First-principles data

We ran ωB97X on HgAl2Ga2Sb4Te (space group Pm) (remark: doubtful: it includes the strain energy of another functional's geometry) and found that its ΔH_mix relative to HgGa4Sb4Te (R3m) and HgAl4Sb4Te (R3m) is 1.775 meV per atom.